Calculated properties

Compound & Symmetry & System & Theory & Remark & top zone-centre optical mode [1/cm] \\
\hline
Ca2La4CoNi3 & Cm & +2% biaxial strain in the (001) plane, other dimensions held & GGA-PBEsol & without LO-TO splitting & 160 \\
Sn3Pb2Si3 & P3m1 & - & GGA-PBEsol & without LO-TO splitting & 316 \\